Y3In2Al4 in C2/m / DFT (r2SCAN) / 3p orbital population per Al atom (occupied states) 2.2 / Al 3p-band center vs. EF (occupied states) -2.95 eV
LaPdGe3 in P2/m / DFT (r2SCAN) / 4s orbital population per Ge atom (occupied states) 1.4 / Ge 4s-band center vs. EF (occupied states) -8.65 eV / 4p orbital population per Ge atom (occupied states) 2.7 / Ge 4p-band center vs. EF (occupied states) -3.13 eV